| crystal | system | functional | remark | ¹⁷O C_Q [MHz] |
|---|---|---|---|---|
| low-density a-InGaZnO4 (ρ = 4.75 g/cm³) | O atom (bonded to 1 Ga and 3 Zn; 3.41 Å from the defect) at interstitial H (charge -1; as H on metal; nearest metals In at 1.7 Å, Zn at 2.8 Å, Ga at 3.6 Å and Ga at 3.8 Å) | LAK on r2SCAN geometries | such values missed their lab check; a learned potential made the glass; usually not the lowest form at this charge | 3.10 |